Computed values

Within r2SCAN meta-GGA, GeMg$_{2}$Rh$_{3}$ (P$\bar{3}$m1, #164) is found to have a spectral reflectance R(λ) at 450 nm of 51 %, a spectral reflectance R(λ) at 550 nm of 50 %, a spectral reflectance R(λ) at 633 nm of 52 % and a spectral reflectance R(λ) at 650 nm of 53 %.
Within r2SCAN meta-GGA, Al$_{2}$LaPd$_{5}$ (Immm, #71) is found to have a spectral reflectance R(λ) at 450 nm of 59 %, a spectral reflectance R(λ) at 550 nm of 57 %, a spectral reflectance R(λ) at 633 nm of 56 % and a spectral reflectance R(λ) at 650 nm of 57 %.